First-principles data

Q: What does HSE06 hybrid DFT give for a neutral vacant silicon site (site 4 of 7) in ordered Ge$_{0.1875}$Si$_{0.8125}$ (C2, no. 5) (48-atom supercell, Ge-rich conditions) (remark: doubtful: it includes the strain energy of another functional's geometry)?
A: The formation energy E$_f$ is 4.28 eV.

Task: estimate the r2SCAN+rVV10 result for a neutral Ti-on-Sr antisite in SrPbTi2O6 (C2/m) (40-atom cell, from the pure elements).
Answer: formation energy E$_f$ 1.81 eV

Task: estimate the PBEsol+D3(BJ) result for a neutral vacant fluorine site in KBPO$_4$F (Cc, no. 9) (48 atoms per supercell, pure elements as reference) (remark: doubtful: it includes the strain energy of another functional's geometry).
Answer: formation energy E$_f$ 6.56 eV

Task: estimate the SevenNet-0 (machine-learned potential) result for a neutral Cr vacancy (site 3 of 3) in Nb4WCr3N4 (P4mm) (48-atom cell, from the pure elements).
Answer: formation energy E$_f$ 2.00 eV

Task: estimate the r2SCAN meta-GGA result for neutral nitrogen in an interstitial position in UCoAs$_2$ (P4/nmm, no. 129) (32 atoms per supercell, pure elements as reference) (remark: doubtful: it includes the strain energy of another functional's geometry).
Answer: formation energy E$_f$ -0.82 eV

Q: What does r2SCAN meta-GGA give for a neutral vacant copper site (4-fold site) in Ba$_2$PdCu$_3$Sb$_4$ (P-4m2, no. 115) (30 atoms per supercell, pure elements as reference)?
A: The formation energy E$_f$ is 0.16 eV.

Task: estimate the HSE06 hybrid DFT result for a neutral gallium self-interstitial in YPd$_5$Ga (P4/mmm, no. 123) (28 atoms per supercell, pure elements as reference) (remark: doubtful: it includes the strain energy of another functional's geometry).
Answer: formation energy E$_f$ -2.05 eV

Q: What does MACE-MPA-0 (machine-learned potential) give for a neutral vacant germanium site (10-fold site) in PdNi$_2$Ge$_4$ (R-3m, no. 166) (28 atoms per supercell, pure elements as reference)?
A: The formation energy E$_f$ is 1.04 eV.

Q: What does r2SCAN meta-GGA give for a neutral Fe-on-Co antisite in Fe4CoAl2 (R-3m) (28-atom cell, from the pure elements) (remark: doubtful)?
A: The formation energy E$_f$ is 0.41 eV.

Task: estimate the DFT (PBEsol) result for a neutral aluminum antisite on the copper site in TiCuAl (P-6m2, no. 187) (36 atoms per supercell, pure elements as reference).
Answer: formation energy E$_f$ -0.42 eV

Q: What does PET-OMat-S (machine-learned potential) give for a neutral Te vacancy (site 1 of 3) in WMo2Te6 (P-6m2) (36-atom cell, from the pure elements) (remark: doubtful: it includes the strain energy of another functional's geometry)?
A: The formation energy E$_f$ is 2.76 eV.

Task: estimate the GAM result for neutral lithium in an interstitial position in CuGaSiSe$_4$ (I-4, no. 82) (35 atoms per supercell, pure elements as reference).
Answer: formation energy E$_f$ -0.06 eV

Q: What does DFT (PBEsol) give for a neutral vacant niobium site in NiNbO$_4$ (I4$_1$md, no. 109) (36 atoms per supercell, pure elements as reference) (remark: doubtful)?
A: The formation energy E$_f$ is 13.68 eV.

Q: What does HSE06 hybrid DFT give for neutral boron in an interstitial position in Y$_2$Rh$_3$Si (R-3m, no. 166) (24 atoms per supercell, pure elements as reference) (remark: doubtful: it includes the strain energy of another functional's geometry)?
A: The formation energy E$_f$ is 1.26 eV.

Task: estimate the r2SCAN+D3(BJ) result for a neutral vacant hydrogen site in NaCaIrH$_6$ (F-43m, no. 216) (72 atoms per supercell, pure elements as reference) (remark: doubtful: it includes the strain energy of another functional's geometry).
Answer: formation energy E$_f$ 1.73 eV

Task: estimate the r2SCAN meta-GGA result for a neutral N interstitial in Ga3AlN3P (Pm) (32-atom cell, from the pure elements).
Answer: formation energy E$_f$ 2.60 eV

Q: What does r2SCAN meta-GGA give for neutral hydrogen in an interstitial position in Mg$_3$Y$_3$CuGe$_2$ (P-62m, no. 189) (27 atoms per supercell, pure elements as reference)?
A: The formation energy E$_f$ is -0.24 eV.

Task: estimate the r2SCAN meta-GGA result for a neutral vacant aluminum site in Ca$_2$AlGeP (P2$_1$/m, no. 11) (30 atoms per supercell, pure elements as reference).
Answer: formation energy E$_f$ 2.02 eV

Q: What does r2SCAN meta-GGA give for a neutral nickel self-interstitial in Ra$_2$IrNiO$_6$ (Fm-3m, no. 225) (30 atoms per supercell, pure elements as reference)?
A: The formation energy E$_f$ is 2.15 eV.

Task: estimate the PET-MAD-S 1.6 (machine-learned potential) result for a neutral Nb-on-V antisite (next to 3 C and 3 N) in Nb3V2CN4 (P3m1) (40-atom cell, from the pure elements).
Answer: formation energy E$_f$ -0.09 eV

Task: estimate the DFT (PBEsol) result for a neutral sodium antisite on the tin site (6-fold site) in ordered K$_{0.5}$Na$_{0.5}$SnCl$_3$ (R3, no. 146) (30 atoms per supercell, pure elements as reference).
Answer: formation energy E$_f$ -1.07 eV

Task: estimate the DFT (PBEsol) result for a neutral vacant sulfur site (next to 2 Cd and 4 Pb) in Pb$_6$CdSnS$_8$ (P2/m, no. 10) (32 atoms per supercell, pure elements as reference).
Answer: formation energy E$_f$ 2.29 eV

Task: estimate the PET-OMat-S (machine-learned potential) result for Vac_S^{0} (next to 2 Mo and 1 W) in WTiMo2S8 (Pmm2) (24-atom cell, from the pure elements) (remark: doubtful: it includes the strain energy of another functional's geometry).
Answer: formation energy E$_f$ 3.04 eV

Task: estimate the HSE06 hybrid DFT result for a neutral vacant silicon site in Ni$_5$Si$_2$ (Cccm, no. 66) (28-atom supercell, Si-rich conditions) (remark: doubtful: it includes the strain energy of another functional's geometry).
Answer: formation energy E$_f$ 3.60 eV

Q: What does r2SCAN+D3(BJ) give for a neutral vacant phosphorus site (site 2 of 4) in Ga$_6$P$_4$AsSb (Pm, no. 6) (24 atoms per supercell, pure elements as reference) (remark: doubtful: it includes the strain energy of another functional's geometry)?
A: The formation energy E$_f$ is 3.40 eV.

Q: What does DFT (PBEsol) give for a neutral Cu vacancy in La2CuAl3 (P63/mmc) (36-atom cell, from the pure elements)?
A: The formation energy E$_f$ is 1.71 eV.

Task: estimate the HSE06 hybrid DFT result for a neutral vacant carbon site in Zr$_3$NbC$_2$N$_2$ (P-6m2, no. 187) (32 atoms per supercell, pure elements as reference) (remark: doubtful: it includes the strain energy of another functional's geometry).
Answer: formation energy E$_f$ 0.77 eV

Q: What does r2SCAN+SOC give for a neutral vacant carbon site (next to 6 Ta) in HfTa$_2$VC$_3$ (R3m, no. 160) (28 atoms per supercell, pure elements as reference)?
A: The formation energy E$_f$ is 0.42 eV.

Task: estimate the MACE-MPA-0 (machine-learned potential) result for a neutral vacant sulfur site (site 6 of 7) in In$_2$Sn$_3$S$_7$ (P2$_1$/m, no. 11) (48 atoms per supercell, pure elements as reference).
Answer: formation energy E$_f$ 0.86 eV

Task: estimate the DFT (PBEsol) result for a neutral calcium self-interstitial in Rb$_2$CaCdF$_6$ (Fm-3m, no. 225) (40 atoms per supercell, pure elements as reference).
Answer: formation energy E$_f$ 3.08 eV

Task: estimate the PET-OMat-S (machine-learned potential) result for a neutral zirconium antisite on the indium site (site 1 of 2) in Zr$_3$In (P6$_3$/mmc, no. 194) (32-atom supercell, Zr-rich conditions).
Answer: formation energy E$_f$ 0.26 eV

Task: estimate the r2SCAN+SOC result for a neutral vacant palladium site in PdSbF$_6$ (Fm-3m, no. 225) (32 atoms per supercell, pure elements as reference).
Answer: formation energy E$_f$ -1.09 eV